According to transition-state theory on r2SCAN+rVV10, the reaction O-H* + Hf(NMe2)4 → O-Hf(NMe2)3* + HNMe2 (Hf(NMe2)4 = tetrakis(dimethylamido)hafnium) at a full inhibitor layer of butylphosphonic acid (bound by BuPO3H2 + OH* → PC4H10O3* + H2O; 3.4 per nm²), less one molecule per cell, on amorphous SiO2 with 4.1 OH/nm² (surface cell area 1.45 nm², p = 10 Pa) (remark: not checked against measurements; a higher saddle may lie on the way; an unconfirmed saddle; one patch of a glass that a learned potential made; the separated products may be too high; the slab has a lower form; with estimated vibrations) has a log10 of the site-normalised net rate (s⁻¹) at 150 °C, parallel reactions not considered of 4.1, a log10 of the site-normalised net rate (s⁻¹) at 250 °C, parallel reactions not considered of 3.1 and a log10 of the site-normalised net rate (s⁻¹) at 350 °C, parallel reactions not considered of 1.8.